First-principles data

## a free-standing (100) film of 4 cation layers cut from polar orthorhombic (Pca21) ZrO2, polar axis c, bare
r2SCAN+rVV10 results
remark: the same calculation in HSE06 missed its lab check; it may have no barrier to the lower form; only metastable; the k-mesh can miss a band edge
ionization energy (IE) from the bulk VBM to the higher of the two faces' vacuum levels: 8.05 eV
E_vac − E_VBM(bulk) on the side with the lower vacuum level: 7.71 eV

## freestanding Hf0.5Zr0.5O2 membrane with (111) faces and 5 cation layers, derived from the monoclinic P21/c polymorph, interleaved Hf and Zr planes, top and bottom surfaces each with 3 H2O adsorbed per 49 Å² cell
r2SCAN+rVV10 results
remark: not checked against measurements; sensitive to the arrangement of H; the k-mesh can miss a band edge
ionization energy (IE) on the side with the higher vacuum energy: 6.75 eV
ionisation energy on the lower-vacuum-level side: 6.70 eV
electron affinity referenced to the higher of the slab's two vacuum levels: 2.33 eV
lower-vacuum-level-side electron affinity: 2.29 eV
calculated bandgap energy (counting any surface states): 4.4 eV

## a free-standing (111) film of 2 cation layers cut from polar orthorhombic (Pca21) HfO2, polar axis c, with 4 H2O taken up on each face per 45 Å² cell
HSE06 on r2SCAN+rVV10 geometries results
remark: not checked against measurements; some molecules are loosely bound and turn easily; sensitive to the arrangement of H; the k-mesh can miss a band edge
ionization energy at the positive polar face: 6.39 eV
IP on the negative side of the polarization: 6.83 eV
χ (P⁺ surface): 0.96 eV
P− surface electron affinity: 1.40 eV
calculated bandgap energy (counting any surface states): 5.4 eV

## freestanding ZnO thin film with (0001) orientation and 6 cation layers derived from the wurtzite structure (P63mc), 2×2 in-plane cell, positive termination decorated with F⁻ and negative termination with H⁺, 2 of each per 36 Å²
r2SCAN+rVV10 results
remark: the same calculation in HSE06 missed its lab check; sensitive to the arrangement of H; the k-mesh can miss a band edge
bulk-referenced ionization potential of the positively polarized surface: 6.93 eV
E_vac − E_VBM(bulk) at the negative polar surface: 4.84 eV

## freestanding AlN thin film with (0001) orientation and 3 cation layers derived from the wurtzite structure (P63mc), 2×2 in-plane cell, positive termination decorated with F⁻ and negative termination with H⁺, 3 of each per 33 Å²
r2SCAN+rVV10 results
remark: not checked against measurements; sensitive to the arrangement of H; the k-mesh can miss a band edge
ionization energy at the positive polar face: 8.97 eV
IP on the negative side of the polarization: 4.32 eV
χ (P⁺ surface): 5.44 eV
P− surface electron affinity: 0.79 eV
calculated bandgap energy (counting any surface states): 3.5 eV

## free-standing SnO2 in the rutile structure (P42/mnm, (100) slab, thickness = 10 cation layers), no adsorbates
r2SCAN+rVV10 results
remark: the same calculation in HSE06 missed its lab check; the k-mesh can miss a band edge
ionization energy (IE) from the bulk VBM to the mean vacuum level of the two faces: 8.36 eV

## a free-standing (-111) film of 6 cation layers cut from monoclinic (P21/c) ZrO2, bare, doped with 2 Al for Zr and 1 O vacancy per 44 Å² cell, dopants in the second cation layer
one-shot HSE06 on r2SCAN+rVV10 orbitals and geometries results
remark: not checked against measurements; the k-mesh can miss a band edge
vacuum level on the side nearer the dopants minus the valence band edge energy: 7.39 eV
E_vac − E_VBM at the far surface: 7.60 eV
electron affinity Eea of the film face nearer the dopant atoms: 2.15 eV
electron affinity χ on the far side of the film: 2.35 eV
calculated bandgap energy (counting any surface states): 5.2 eV

## free-standing Al2O3(001) (θ parent phase, C2/m, thickness of 6 cation layers), indices based on a 11.8 × 2.9 × 5.6 Å unit cell, -2% in-plane biaxial strain, no adsorbates
one-shot HSE06 on r2SCAN+rVV10 orbitals and geometries results
remark: not checked against measurements; the k-mesh can miss a band edge
ionisation energy I (mean of top and bottom faces): 8.04 eV
electron affinity averaged over both surfaces: 2.69 eV
calculated bandgap energy (counting any surface states): 5.3 eV

## substrate-free ultrathin film of anatase-type TiO2 (parent space group I41/amd, (112) orientation, 6 cation layers), 1 O adsorbed as peroxide per 29 Å² cell on each surface
one-shot HSE06 on r2SCAN+rVV10 orbitals and geometries results
remark: this method missed its lab check; the k-mesh can miss a band edge
ionization energy (IE) from the bulk VBM to the mean vacuum level of the two faces: 8.96 eV